Calculated properties

When the reaction Ru(PhEt)(chd)* → Ru(cyclo[CH2CHCHCHCHCH])(PhEt)* + H* on Ru(0001) (PhEt: ethylbenzene, chd: 1,3-cyclohexadiene) is calculated with RPBE//rev-vdW-DF2 (remark: this method puts whole depositions too far uphill), the reaction energy (each species adsorbed separately) is -0.87 eV.

When a chromium-for-indium substitution in bixbyite diindium trioxide (on the In site with 6 O neighbours at a mean 2.18 Å, net spin 2 μB at charge +1 and 3 μB at charge 0, in a metastable form at charge +1) is calculated with DD-r2SCAN (remark: the host also self-traps holes; such values missed their lab check), the vertical emission energy if radiative (hole capture at charge 0) is 0.27 eV and the vertical photoionization energy (hole release from charge +1) is 2.16 eV.

We ran DFT (r2SCAN) on hydrogen interstitial near the heterointerface of an amorphous Al2O3 film on amorphous SiO2 (0.3 Å into the amorphous SiO2 from interface 2, bonded to 1 O at charge +1, bonded to 1 Al at charge -1, Fermi level at the VBM of amorphous Al2O3, against H2 molecules) (remark: one site in one model; its depth differs with its charge; not checked against measurements) and found that its formation energy (charge +1) is -2.00 eV and its formation energy (charge -1) is 3.89 eV.

We ran HSE06-D3(BJ)//r2SCAN+rVV10 on the etch step (*O)3Si(NH2) + HF(g) + NH3(g) → (*O)2SiF(NH2) + *OH + NH3(g) (HF breaking the Si-O back bond, with NH3 as the proton's relay) on α-cristobalite SiO2(101) with 4.9 NH2 per nm² (1.63 nm² cell) (remark: r2SCAN+rVV10 missed its lab check on barriers; the surface is metastable, as it has a lower form) and found that its activation barrier (from the adsorbed state) is 1.10 eV, its transition-state energy (relative to the separated reactants) is -0.15 eV and its reverse barrier (from an intermediate) is 0.10 eV.

We ran r2SCAN with HSE06 band edges on a molybdenum-for-gallium substitution in gallium aluminum nitride (GaAl7N8) (space group Cm) (an ordered alloy, with the pure elements as reservoirs) (remark: not checked against measurements) and found that its formation energy with Fermi level in mid gap is 2.58 eV and its most stable charge with Fermi level in mid gap is 1 e.

When the tantalum interstitial in FeSi-type ruthenium monosilicide is calculated with r2SCAN with HSE06 band edges (remark: a lower state may be missing; the guest may have taken a host atom's site; a further charge may be stable; this method missed its lab check), the highest stable charge is 3 e and the lowest stable charge is 0.00 e.

When SiCl3CH3* → SiCl2CH3* + Cl* on Co/Si-terminated CoSi(100) is calculated with harmonic transition-state theory on r2SCAN+rVV10//rev-vdW-DF2 (remark: the same calculation in rev-vdW-DF2 missed its lab check on barriers; DFT didn't follow the whole path; the slab's lower magnetic state isn't used), the log10 of the backward rate constant in s⁻¹ (300 °C, per site at unit coverages) is 1.2 and the log10 of the reaction probability per collision from the gas (300 °C) is -0.6.

We ran HISS on a Si dangling bond (backed by three Si, a centre of the Pb family) near the interface of HfO2/SiO2 bilayer on Si(110) (0.9 Å into the Si from interface 4, the lower (110) face of Si against SiO2, Fermi level at the VBM of Si, against H2 molecules) (remark: one site in one model; not checked against measurements) and found that its formation energy from the H-passivated site (charge +1) is 0.87 eV, its formation energy from the H-passivated site (charge 0) is 1.15 eV and its formation energy from the H-passivated site (charge -1) is 2.53 eV.

We ran transition-state theory on RPBE//r2SCAN+rVV10 on the etch step *IrF + *F → IrF2(g) (the Ir is an adatom, and takes F from the terrace) on Ir(111) with 1.0 F per nm² on its terrace (1.02 nm² cell) (remark: not checked against measurements; a structure isn't fully relaxed; the products lie above the transition state) and found that its log10 of the rate constant of crossing the barrier in s⁻¹ (25 °C) is 5.1, its log10 of the rate constant of crossing the barrier in s⁻¹ (250 °C) is 8.3 and its log10 of the rate constant of crossing the barrier in s⁻¹ (600 °C) is 10.0.

When a free-standing 0.23 nm thick (110) film of Ta (space group Im-3m) (1 atomic layer, 300 K, current along [001]) is calculated with PBEsol on rescaled r2SCAN geometries (remark: not checked against measurements), the ballistic conductance per width is 8.00 G₀/nm, the ballistic conductance per cross-sectional area is 2.67 ×10¹⁵ S/m², the ratio to the bulk's ballistic conductance per area is 1.44 and the ratio to the bulk's conductivity (at the same constant relaxation time) is 1.50.

We ran r2SCAN+rVV10 on La/Gd co-doped ZrO2 (6.25/6.25 cat.%, antipolar o-phase, Pbca) with 3.12% of its O sites vacant for charge balance (stress-free, one quasi-random Zr28La2Gd2O62 cell) (remark: not checked against measurements; the polar phase is strongly distorted) and found that its energy relative to the polar Pca21 phase is 1.0 meV per formula unit.

When an O atom (bonded to 2 In and 1 Ga; to 2 In, 1 Ga and 1 Zn without the defect; 2.77 Å from the defect) at an O vacancy holding one H (charge -1; as H on metal; the missing O was bonded to 1 In, 1 Ga and 2 Zn; nearest metals Ga at 1.7 Å, Zn at 2.1 Å, In at 2.5 Å, Zn at 2.9 Å and Zn at 3.5 Å) in amorphous In-Ga-Zn oxide (In:Ga:Zn = 4:2:3) is calculated with DFT (r2SCAN) (remark: not checked against measurements; a learned potential made the glass; it may ionize in a larger cell; metals trap two of the electrons, and in HSE06 such forms are almost never as stable as charge +1; without the cell's charged background, about 0.2 eV higher per unit of positive charge; with the core hole its sign may differ), the initial-state O 1s binding-energy shift (relative to its element's mean in the defect-free film) is 0.09 eV and the initial-state O 1s binding-energy shift (relative to the same atom without the defect) is -0.10 eV.

When Ru on Co's site in hcp Co (space group P63/mmc) is calculated with DFT (PBEsol), the local moment on the solute is 0.2 μB and the change in the total moment from the defect is -2.4 μB.

When the polar Pca2₁ phase of ZrO2 with 9.38 cat.% Ce (stress-free, one quasi-random Zr29Ce3O64 cell, lowest unconstrained path found for polarization reversal in 32 formula units) is calculated with r2SCAN+rVV10, the volume per cation site (at the transition state) is 34.62 Å³ and the calculated band gap (at the transition state) is 2.5 eV.

When the reaction C6H6* → cyclo[CCHCHCHCHCH]* + H* on Rh(111) is calculated with r2SCAN+rVV10//rev-vdW-DF2 (remark: the same calculation in rev-vdW-DF2 missed its lab check; the slab's lower magnetic state isn't used), the activation barrier from the adsorbed reactant is 1.11 eV and the energy of the transition state relative to the gas-phase reactant is -1.70 eV.

We ran rev-vdW-DF2 on the reaction 2 Ir(s) + B2H6(g) → 2 IrB(s) + 3 H2(g) (remark: not checked against measurements) and found that its electronic reaction energy is -0.90 eV, its reaction free energy with each gas at 1 bar (200 °C) is -2.27 eV, its reaction free energy with each gas at 1 bar (300 °C) is -2.48 eV and its reaction free energy with each gas at 1 bar (400 °C) is -2.70 eV.

We ran DFT (r2SCAN) on an In atom (bonded to 6 O; 2.88 Å from the defect) at interstitial H (charge -1; as a hydroxyl; nearest metals Ga at 2.3 Å, In at 2.4 Å, In at 2.6 Å, Zn at 2.7 Å and In at 2.9 Å) in amorphous mixed oxide of indium, gallium and zinc in the atomic proportions 2:1:2 (remark: such values missed their lab check, which had only other elements; a learned potential made the glass; metals trap two of the electrons, and in HSE06 such forms are almost never as stable as charge +1) and found that its quadrupole coupling C_Q of ¹¹⁵In is 154 MHz and its field-gradient asymmetry η is 0.30.

When the aqueous conversion of [Cu(C2H3N)(H2O)3]⁺ (distorted tetrahedral, singlet, ligand bound by 1 N) to [Cu(C2H3N)(H2O)2]⁺ (trigonal planar, singlet, ligand bound by 1 N) (balanced by liquid water; ligand, in any protonation state: acetonitrile) is calculated with ωB97M-V/SMD//B3LYP-D4 with no outer waters (remark: not checked against measurements), the standard Gibbs energy change at 25 °C is -5.8 kJ/mol.

When the transition state of the gas-phase reaction MoOF4 + Si(OOH)(OSiH3)3 → MoO(OOSi(OSiH3)3)F3 + HF (singlet path; second reactant: a molecular model of a hydroperoxide; surface modeled: silica) is calculated with ωB97X-D3(BJ) (remark: another of the model's groups binds in the highest saddle, which may lie too low), the Mo-F distance (breaking bond) is 2.20 Å, the Mo-F Mayer bond order (breaking bond) is 0.39, the H-O distance (breaking bond) is 1.18 Å, the H-O Mayer bond order (breaking bond) is 0.52, the Mo-O distance (forming bond) is 2.19 Å and the Mo-O Mayer bond order (forming bond) is 0.48.

When an unsupported (100) thin film of β-phase (C2/m) Ga2O3 with a thickness of 6 cation layers (indexed on a 12.2 × 3.0 × 5.8 Å cell, 2×1 cell, with 2 H2O taken up on each face per 35 Å² cell) is calculated with r2SCAN+rVV10 (remark: this method missed its lab check), the surface energy (mean of both faces, relative to the crystal and free H2O at 0 K) is 0.1 J/m2 and the energy change from the bare film (per H2O taken up, negative if favorable) is -0.829 eV.

When the hydrogen–tin complex (H_i–Sn_Hf) in monoclinic hafnium(IV) oxide (space group P21/c) (charge -1, C1 symmetry, local vibrational mode: the highest of 3) is calculated with HSE06 at r2SCAN's lattice, the harmonic wavenumber is 1420 cm-1.

When ZrO2 (polar orthorhombic, No. 29) doped with Y and Ta on 12.5% and 12.5% of the cation sites respectively (stress-free, one quasi-random Zr24Y4Ta4O64 cell, uniform polarization reversal through the tetragonal structure) is calculated with DFT (r2SCAN) (remark: not checked against measurements), the switching barrier is 27.9 meV per formula unit, the energy of the reversed state relative to the start, with the dopants left in place is -1.7 meV per formula unit and the spontaneous polarization (half the charge switched along c) is 49.7 μC/cm².

When a free-standing (11-20) film of 4 cation layers cut from hexagonal (P-3m1) La2O3 (indexed on a 3.9 × 3.9 × 6.1 Å cell, bare) is calculated with r2SCAN+rVV10 (remark: not checked against measurements; the k-mesh can miss a band edge), the ionisation energy (mean of both faces) is 4.14 eV, the electron affinity (mean of both faces) is 0.96 eV and the calculated band gap (counting any surface states) is 3.2 eV.

When a C atom (bonded to H, 2 C and Hf; one of 2 alike) of intact adsorbed HfCp(NMe2)3 on bare C54-TiSi2(001) (coverage 0.64 per nm²) is calculated with r2SCAN ΔSCF on r2SCAN+rVV10 geometries (remark: its lab check passed, but had no case like this; the thin slab distorts; the surface is metastable, as it has a lower form; partly dissociated, with a bond stretched by over 18%), the core-level C 1s binding energy (from the Fermi level, calibrated to one measured line) is 284.35 eV.